Simulation summary

crystal; symmetry; functional; result
Y₅Rh₄Ga; No. 123; DFT (r2SCAN); "bare plasma frequency ω_pl 3.84 eV; rms electron group velocity at E_F 4.97 ×10⁵ m/s; resistivity–mean free path product (ρλ) 18.3 ×10⁻¹⁶ Ω m²; lowest free-carrier plasma energy 3.76 eV; largest principal plasma frequency 3.98 eV; figure of merit ρλ along the optimal transport axis 17.9 ×10⁻¹⁶ Ω m²"
TaPdCu; P-6m2; DFT (r2SCAN); "bare plasma frequency ω_pl 5.99 eV; rms electron group velocity at E_F 5.37 ×10⁵ m/s; resistivity–mean free path product (ρλ) 8.01 ×10⁻¹⁶ Ω m²; lowest free-carrier plasma energy 5.57 eV; largest principal plasma frequency 6.75 eV; figure of merit ρλ along the optimal transport axis 6.44 ×10⁻¹⁶ Ω m²"
BaRuAs; P4/nmm; r2SCAN+rVV10; "bare plasma frequency ω_pl 2.32 eV; rms electron group velocity at E_F 3.03 ×10⁵ m/s; resistivity–mean free path product (ρλ) 30.0 ×10⁻¹⁶ Ω m²; lowest free-carrier plasma energy 1.86 eV; largest principal plasma frequency 2.51 eV; figure of merit ρλ along the optimal transport axis 26.1 ×10⁻¹⁶ Ω m²"
BaAuZn2Al; Imm2; DFT (r2SCAN); "bare plasma frequency ω_pl 4.54 eV; rms electron group velocity at E_F 5.81 ×10⁵ m/s; resistivity–mean free path product (ρλ) 15.8 ×10⁻¹⁶ Ω m²; lowest free-carrier plasma energy 3.96 eV; largest principal plasma frequency 4.96 eV; figure of merit ρλ along the optimal transport axis 13.4 ×10⁻¹⁶ Ω m²"
AgAu₅; No. 38; DFT (r2SCAN); "bare plasma frequency ω_pl 7.95 eV; rms electron group velocity at E_F 12.9 ×10⁵ m/s; resistivity–mean free path product (ρλ) 10.2 ×10⁻¹⁶ Ω m²; lowest free-carrier plasma energy 7.79 eV; largest principal plasma frequency 8.12 eV; figure of merit ρλ along the optimal transport axis 9.93 ×10⁻¹⁶ Ω m²"
NiRuIn₂; No. 123; DFT (r2SCAN); "bare plasma frequency ω_pl 4.55 eV; rms electron group velocity at E_F 5.34 ×10⁵ m/s; resistivity–mean free path product (ρλ) 14.7 ×10⁻¹⁶ Ω m²; lowest free-carrier plasma energy 4.07 eV; largest principal plasma frequency 4.78 eV; figure of merit ρλ along the optimal transport axis 13.5 ×10⁻¹⁶ Ω m²"
body-centered tetragonal ErRh₄B₄; -; DFT (r2SCAN); "bare plasma frequency ω_pl 2.36 eV; rms electron group velocity at E_F 2.20 ×10⁵ m/s; resistivity–mean free path product (ρλ) 21.4 ×10⁻¹⁶ Ω m²; lowest free-carrier plasma energy 2.24 eV; largest principal plasma frequency 2.42 eV; figure of merit ρλ along the optimal transport axis 21.1 ×10⁻¹⁶ Ω m²"
Pd₃Se₂; No. 63; DFT (r2SCAN); "bare plasma frequency ω_pl 4.53 eV; rms electron group velocity at E_F 4.98 ×10⁵ m/s; resistivity–mean free path product (ρλ) 12.7 ×10⁻¹⁶ Ω m²; lowest free-carrier plasma energy 3.10 eV; largest principal plasma frequency 5.17 eV; figure of merit ρλ along the optimal transport axis 10.4 ×10⁻¹⁶ Ω m²"
Y₃PdAg; No. 2; DFT (r2SCAN); "bare plasma frequency ω_pl 2.33 eV; rms electron group velocity at E_F 2.50 ×10⁵ m/s; resistivity–mean free path product (ρλ) 24.2 ×10⁻¹⁶ Ω m²; lowest free-carrier plasma energy 2.07 eV; largest principal plasma frequency 2.59 eV; figure of merit ρλ along the optimal transport axis 20.4 ×10⁻¹⁶ Ω m²"
HfPtCu₄; No. 216; DFT (r2SCAN); "bare plasma frequency ω_pl 2.93 eV; rms electron group velocity at E_F 4.13 ×10⁵ m/s; resistivity–mean free path product (ρλ) 26.9 ×10⁻¹⁶ Ω m²"
La2RhCu3Sb4; P-4m2; DFT (r2SCAN); "bare plasma frequency ω_pl 3.91 eV; rms electron group velocity at E_F 5.10 ×10⁵ m/s; resistivity–mean free path product (ρλ) 19.2 ×10⁻¹⁶ Ω m²; lowest free-carrier plasma energy 2.60 eV; largest principal plasma frequency 4.42 eV; figure of merit ρλ along the optimal transport axis 15.8 ×10⁻¹⁶ Ω m²"
CaIrSn; No. 62; DFT (r2SCAN); "bare plasma frequency ω_pl 3.95 eV; rms electron group velocity at E_F 4.97 ×10⁵ m/s; resistivity–mean free path product (ρλ) 16.4 ×10⁻¹⁶ Ω m²; lowest free-carrier plasma energy 3.23 eV; largest principal plasma frequency 4.82 eV; figure of merit ρλ along the optimal transport axis 11.1 ×10⁻¹⁶ Ω m²"
La₂YCu₉; No. 166; DFT (r2SCAN); "bare plasma frequency ω_pl 3.09 eV; rms electron group velocity at E_F 3.15 ×10⁵ m/s; resistivity–mean free path product (ρλ) 17.6 ×10⁻¹⁶ Ω m²; lowest free-carrier plasma energy 2.40 eV; largest principal plasma frequency 3.39 eV; figure of merit ρλ along the optimal transport axis 15.4 ×10⁻¹⁶ Ω m²"
Sc₂ZrCu; No. 123; DFT (r2SCAN); "bare plasma frequency ω_pl 3.69 eV; rms electron group velocity at E_F 3.38 ×10⁵ m/s; resistivity–mean free path product (ρλ) 13.0 ×10⁻¹⁶ Ω m²; lowest free-carrier plasma energy 3.16 eV; largest principal plasma frequency 3.93 eV; figure of merit ρλ along the optimal transport axis 11.4 ×10⁻¹⁶ Ω m²"
Ni₅Pd₆Cu; No. 71; DFT (r2SCAN); "bare plasma frequency ω_pl 5.53 eV; rms electron group velocity at E_F 3.70 ×10⁵ m/s; resistivity–mean free path product (ρλ) 8.87 ×10⁻¹⁶ Ω m²; lowest free-carrier plasma energy 5.47 eV; largest principal plasma frequency 5.60 eV; figure of merit ρλ along the optimal transport axis 8.40 ×10⁻¹⁶ Ω m²"
FeRuS₂; No. 115; r2SCAN+rVV10; "bare plasma frequency ω_pl 0.90 eV; rms electron group velocity at E_F 3.16 ×10⁵ m/s; resistivity–mean free path product (ρλ) 199 ×10⁻¹⁶ Ω m²; lowest free-carrier plasma energy 0.32 eV; largest principal plasma frequency 1.08 eV; figure of merit ρλ along the optimal transport axis 138 ×10⁻¹⁶ Ω m²"
LaEu₂Pt₃Pb₃; No. 38; DFT (r2SCAN); "bare plasma frequency ω_pl 2.15 eV; rms electron group velocity at E_F 2.08 ×10⁵ m/s; resistivity–mean free path product (ρλ) 25.4 ×10⁻¹⁶ Ω m²; lowest free-carrier plasma energy 1.62 eV; largest principal plasma frequency 2.92 eV; figure of merit ρλ along the optimal transport axis 14.6 ×10⁻¹⁶ Ω m²"
Mn₂FeB₂; No. 65; DFT (r2SCAN); "bare plasma frequency ω_pl 4.29 eV; rms electron group velocity at E_F 3.86 ×10⁵ m/s; resistivity–mean free path product (ρλ) 11.6 ×10⁻¹⁶ Ω m²; lowest free-carrier plasma energy 3.99 eV; largest principal plasma frequency 4.49 eV; figure of merit ρλ along the optimal transport axis 10.7 ×10⁻¹⁶ Ω m²"
NbS₂; No. 166; r2SCAN+rVV10; "bare plasma frequency ω_pl 4.20 eV; rms electron group velocity at E_F 4.68 ×10⁵ m/s; resistivity–mean free path product (ρλ) 14.1 ×10⁻¹⁶ Ω m²; lowest free-carrier plasma energy 1.64 eV; largest principal plasma frequency 5.02 eV; figure of merit ρλ along the optimal transport axis 10.1 ×10⁻¹⁶ Ω m²"
LaNi2Si3; I4/mmm; DFT (r2SCAN); "bare plasma frequency ω_pl 3.98 eV; rms electron group velocity at E_F 4.47 ×10⁵ m/s; resistivity–mean free path product (ρλ) 14.4 ×10⁻¹⁶ Ω m²; lowest free-carrier plasma energy 2.32 eV; largest principal plasma frequency 4.59 eV; figure of merit ρλ along the optimal transport axis 10.9 ×10⁻¹⁶ Ω m²"
Y₄GaSn; No. 15; DFT (r2SCAN); "bare plasma frequency ω_pl 1.67 eV; rms electron group velocity at E_F 2.37 ×10⁵ m/s; resistivity–mean free path product (ρλ) 49.2 ×10⁻¹⁶ Ω m²; lowest free-carrier plasma energy 1.12 eV; largest principal plasma frequency 2.37 eV; figure of merit ρλ along the optimal transport axis 29.5 ×10⁻¹⁶ Ω m²"
Mg₂Pd₃Zn₆; No. 2; DFT (r2SCAN); "bare plasma frequency ω_pl 6.19 eV; rms electron group velocity at E_F 9.79 ×10⁵ m/s; resistivity–mean free path product (ρλ) 13.1 ×10⁻¹⁶ Ω m²; lowest free-carrier plasma energy 5.20 eV; largest principal plasma frequency 6.85 eV; figure of merit ρλ along the optimal transport axis 10.9 ×10⁻¹⁶ Ω m²"
FePd15Sn4; P4/mmm; DFT (r2SCAN); "bare plasma frequency ω_pl 2.42 eV; rms electron group velocity at E_F 2.97 ×10⁵ m/s; resistivity–mean free path product (ρλ) 29.6 ×10⁻¹⁶ Ω m²; lowest free-carrier plasma energy 2.00 eV; largest principal plasma frequency 2.61 eV; figure of merit ρλ along the optimal transport axis 25.8 ×10⁻¹⁶ Ω m²"
Zr₆FeAl₂; No. 189; DFT (r2SCAN); "bare plasma frequency ω_pl 2.95 eV; rms electron group velocity at E_F 2.62 ×10⁵ m/s; resistivity–mean free path product (ρλ) 18.1 ×10⁻¹⁶ Ω m²; lowest free-carrier plasma energy 1.42 eV; largest principal plasma frequency 4.70 eV; figure of merit ρλ along the optimal transport axis 8.39 ×10⁻¹⁶ Ω m²"